Ga2InN3 (R3)
functional: PBEsol+D3
computed band gap: 0.88 eV

Hf-Rh compound HfRh3 (Pm-3m, cubic), biaxial ε_∥ = -2.4%, (001) plane
functional: r2SCAN+SOC
density of states within about 0.2 eV of the Fermi level: 0.828 states/eV per atom
mean Fermi velocity: 4.531 10⁵ m/s
energy relative to the unstrained cell: 20.84 meV/atom
mean in-plane stress, positive in tension: -9.555 GPa

GaIn5Te2Se4, 2D slab, under an in-plane biaxial strain of -3%
functional: DFT (PBEsol)
remark: doubtful
electron affinity: 4.07 eV

ordered In0.5Ga0.5Se (P-6m2, hexagonal), biaxial ε_∥ = +1.6%, (0001) plane
functional: PBE+D3(BJ)
energy relative to the unstrained cell: 3.543 meV/atom
mean in-plane stress, positive in tension: 1.354 GPa